Task: estimate the r2SCAN result for BaMg<sub>2</sub>P<sub>2</sub>O<sub>8</sub> (P2<sub>1</sub>/c).
Answer: high-frequency dielectric constant 2.40, min ω<sub>opt</sub>(Γ) 49 cm⁻¹ and frequency of the highest optical mode at the Γ point (LO–TO splitting included) 1164 cm⁻¹

Q: What does r2SCAN give for Zr<sub>2</sub>NaN<sub>3</sub> (Cm)?
A: The high-frequency dielectric constant is 8.30, the wavenumber of the softest optical phonon is 73 cm⁻¹, the frequency of the highest optical mode at the Γ point (LO–TO splitting included) is 659 cm⁻¹, the maximum principal refractive index n<sub>max</sub> is 2.96 and the max. principal BEC of Zr is 8.36 e.

Task: estimate the r2SCAN result for natisite-type TiNa<sub>2</sub>GeO<sub>5</sub>.
Answer: high-frequency dielectric constant 3.16, wavenumber of the softest optical phonon 47 cm⁻¹, frequency of the highest optical mode at the Γ point (LO–TO splitting included) 927 cm⁻¹ and inverse effective dielectric constant (1/ε<sub>∞</sub> − 1/ε_0) 0.223

Q: What does r2SCAN give for Li<sub>4</sub>BH<sub>4</sub>Cl<sub>3</sub> (Cc)?
A: The high-frequency dielectric constant is 2.43, the min ω<sub>opt</sub>(Γ) is 55 cm⁻¹ and the frequency of the highest optical mode at the Γ point (LO–TO splitting included) is 2484 cm⁻¹.

Q: What does r2SCAN give for TiOF2 (Cc)?
A: The high-frequency dielectric constant is 3.80.

Q: What does HSE06 give for Rb<sub>2</sub>CdSe<sub>2</sub>O<sub>6</sub> (R-3m)?
A: The high-frequency dielectric constant is 2.88, the min ω<sub>opt</sub>(Γ) is 63 cm⁻¹ and the frequency of the highest optical mode at the Γ point (LO–TO splitting included) is 841 cm⁻¹.

Task: estimate the r2SCAN result for Rb2AgNbTe4 (Fddd).
Answer: high-frequency dielectric constant 5.95

Task: estimate the r2SCAN result for β-HgO<sub>2</sub>.
Answer: high-frequency dielectric constant 5.19

Q: What does r2SCAN give for GeNCl (Pmmn)?
A: The high-frequency dielectric constant is 4.74.

Q: What does r2SCAN give for YP<sub>2</sub>O<sub>6</sub>F (I2<sub>1</sub>2<sub>1</sub>2<sub>1</sub>)?
A: The high-frequency dielectric constant is 2.54, the min ω<sub>opt</sub>(Γ) is 36 cm⁻¹ and the frequency of the highest optical mode at the Γ point (LO–TO splitting included) is 1365 cm⁻¹.

Task: estimate the r2SCAN result for Ti<sub>2</sub>BiCsO<sub>6</sub> (P4/mmm).
Answer: high-frequency dielectric constant 4.32

Task: estimate the r2SCAN result for AgCuThTe3 (Cmcm).
Answer: high-frequency dielectric constant 13.58

Q: What does r2SCAN give for Na<sub>2</sub>CO<sub>3</sub> (C2)?
A: The high-frequency dielectric constant is 2.27, the wavenumber of the softest optical phonon is 80 cm⁻¹, the frequency of the highest optical mode at the Γ point (LO–TO splitting included) is 1564 cm⁻¹ and the inverse effective dielectric constant (1/ε<sub>∞</sub> − 1/ε_0) is 0.288.

Q: What does r2SCAN give for TaCuNa<sub>2</sub>S<sub>4</sub> (I-42m)?
A: The high-frequency dielectric constant is 5.90, the wavenumber of the softest optical phonon is 41 cm⁻¹, the frequency of the highest optical mode at the Γ point (LO–TO splitting included) is 436 cm⁻¹ and the in-phase vibration frequency of Na and its periodic replicas is 121 cm⁻¹.

Task: estimate the r2SCAN result for KZnScSe3 (Cmcm).
Answer: high-frequency dielectric constant 5.82

Task: estimate the r2SCAN result for BiLaS<sub>3</sub> (Pnma).
Answer: high-frequency dielectric constant 8.94, min ω<sub>opt</sub>(Γ) 30 cm⁻¹ and frequency of the highest optical mode at the Γ point (LO–TO splitting included) 318 cm⁻¹

Q: What does r2SCAN give for SrBa<sub>2</sub>Cl<sub>6</sub> (I4/mmm)?
A: The high-frequency dielectric constant is 2.80.

Task: estimate the r2SCAN result for AgLa<sub>3</sub>GeS<sub>7</sub> (P6<sub>3</sub>).
Answer: high-frequency dielectric constant 6.71, min ω<sub>opt</sub>(Γ) 35 cm⁻¹ and frequency of the highest optical mode at the Γ point (LO–TO splitting included) 430 cm⁻¹

Task: estimate the r2SCAN result for InNaCl<sub>2</sub> (P4/mmm).
Answer: high-frequency dielectric constant 4.53

Task: estimate the r2SCAN result for TiPbBa<sub>2</sub>O<sub>6</sub> (R-3m).
Answer: high-frequency dielectric constant 5.76, min ω<sub>opt</sub>(Γ) -145 cm⁻¹ and frequency of the highest optical mode at the Γ point (LO–TO splitting included) 728 cm⁻¹

Task: estimate the r2SCAN result for K2MoO4 (C2/m).
Answer: high-frequency dielectric constant 2.65

Q: What does r2SCAN give for TaIrSr<sub>2</sub>O<sub>6</sub> (P2<sub>1</sub>/c)?
A: The high-frequency dielectric constant is 5.73, the wavenumber of the softest optical phonon is 74 cm⁻¹, the frequency of the highest optical mode at the Γ point (LO–TO splitting included) is 838 cm⁻¹, the maximum principal refractive index n<sub>max</sub> is 2.40 and the max. principal BEC of Ta is 8.21 e.

Task: estimate the r2SCAN result for BiSeI (P21/m).
Answer: high-frequency dielectric constant 8.68

Q: What does r2SCAN give for chalcopyrite AlCuS<sub>2</sub>?
A: The high-frequency dielectric constant is 6.00, the min ω<sub>opt</sub>(Γ) is 82 cm⁻¹, the frequency of the highest optical mode at the Γ point (LO–TO splitting included) is 492 cm⁻¹ and the average polar-mode frequency ⟨ω⟩ is 341 cm⁻¹.